Simulation summary

Calculations on a neutral vacant Ti site (VTi) (site 3 of 3) in ZrTi$_3$O$_8$ (Cm) (36 atoms/cell) with PBEsol+U yield a net spin moment of the cell of 4 μB and a largest spin moment on one atom of 0.665 μB.

Calculations on Si-site In (InSi) (site 2 of 2) in GeSi$_5$N$_8$ (I-4) (site fraction 1/10) with LDA yield a net spin moment of the cell of 0.996 μB and a largest spin moment on one atom of 0.110 μB.